Calculations on L12 Pd3Fe with PBEsol yield a lowest zone-center optical phonon frequency (negative if imaginary) of 135.3 cm-1.

Calculations on K4LiAlF8 (No. 12) with PET-MAD-S 1.6 (machine-learned potential) yield a lowest zone-center optical phonon frequency (negative if imaginary) of 62.28 cm-1.

With EAM (force field), we obtain for Mo2Ni (No. 225) a lowest zone-center optical phonon frequency (negative if imaginary) of 191.2 cm-1.

With PBEsol, we obtain for KNbO3 (Amm2) (+2.25% shear strain between [100] and [010]) a lowest zone-center optical phonon frequency (negative if imaginary) of -50.05 cm-1, an average high-frequency dielectric constant of 5.582 and a n∞ (orientational average) of 2.363. As measured, unstrained KNbO3 (Amm2) has an electronic permittivity of 4.5 (single crystal, at 1060 nm, square of refractive index at 1.06 um) and a refractive index of 2.3.